Calculated properties

Cs2NiO2 (space group I4/mmm, #139), (110) surface plane by r²SCAN => adsorption energy of whole CH4 in r2SCAN -0.11 eV
YGaTeO6 (space group P-31c) by r²SCAN => formation energy -2.26 eV per atom
lithium scandate (space group I4_1/amd, #141) by G0W0 with the Bethe-Salpeter equation (from r²SCAN) => calculated optical gap by G0W0 and the Bethe-Salpeter equation 6.28 eV, energy of the lowest direct exciton by G0W0 and the Bethe-Salpeter equation 6.28 eV, calculated binding energy of the exciton that the optical gap counts 0.50 eV
SrCa7Sc16Se32 (space group C2/m) by HSEsol => formation energy -2.04 eV per atom
barium chromate (space group Pnma, #62) by TASK => calculated excess of the least direct gap over the band gap in TASK 0.02 eV
alpha-BiB3O6 (space group C2), neutral O vacancy, O-rich by r²SCAN => formation energy 4.88 eV
cubic pyrochlore calcium pyroniobate by r²SCAN => energy of the cheapest swap of two unlike atoms 0.75 eV
Cd24Zn7CrO32 (space group Cm) by r²SCAN => bulk modulus 112 GPa
TiAl3 (space group I4/mmm) by r²SCAN => formation energy -0.44 eV per atom [measured: TiAl3 (γ, I4/mmm): formation enthalpy -142.3 kJ/mol]
ScHf3Si4 (space group Pmm2, #25), (111) surface plane by r²SCAN => surface energy 1.56 J/m²
Y2NS (space group R-3m, #166) by r²SCAN => formation energy -2.10 eV per atom
Nb5CuSn3 (space group P6_3/mcm, #193), (11-20) surface plane by r²SCAN+rVV10 => surface energy 2.14 J/m²
BaTeSe2 (space group Pm, #6) by r²SCAN+rVV10 => density 5.60 g/cm³, cohesive energy 3.76 eV/atom, states at Fermi level 0.06 per eV per atom
Zr5As2Te4 (space group R-3m), (0001) surface by vdW-DF3-opt2 => work function 5.24 eV
CeThSi4 (space group I-4m2, #119), (112) surface plane by RPBE (remark: on (112), next to Ce, Si and Th) => barrier to splitting gaseous N2 in RPBE 1.14 eV
Sn3Ge (space group P-4m2) by r²SCAN+rVV10 => shear modulus 29 GPa, Young's modulus 72 GPa
NbSeS (space group Pnnm, #58) by r²SCAN+rVV10 (remark: the magnetic order is undecided) => net magnetic moment 0.28 μB per atom
RbCuZrTe3 (space group P21/m) by r²SCAN+rVV10 => formation energy -0.95 eV per atom
Ni2MnTe3 (space group P63/mmc) by r²SCAN+rVV10 => net magnetic moment 0.00 μB per atom
YScN2 (space group R-3m), Ti on Sc's site by a hydrogen-like model (on r²SCAN's band mass) (remark: a hydrogen-like estimate) => defect's donor level by HSE06, below the conduction-band bottom 0.00 eV, defect's deepest level by HSE06, from the nearer band edge 0.00 eV
Y2GaSe (space group Cmcm, #63) by r²SCAN => bulk modulus 78 GPa
Y2Co3Si (space group R-3m), (0001) surface by r²SCAN => work function 2.41 eV
La2Pd12Si7 (space group P-6, #174), non-spin-polarized by r²SCAN => volume 16.1 Å³ per atom
Lu6In5AlO18 (space group Cm, #8) by r²SCANh => volume 13.0 Å³ per atom